Crystal  Symmetry  Theory  Formation energy [eV/atom]  experiment
Ag1 Ga1 S2  I4/mcm, #140  r2SCAN meta-GGA  -0.56  Ag1 Ga1 S2 (I-42d): formation enthalpy = -302.8 kJ/mol (298 K, EMF)
Bi3 Cs6 Ga1  P2$_1$/m, #11  r2SCAN+rVV10  -0.56  -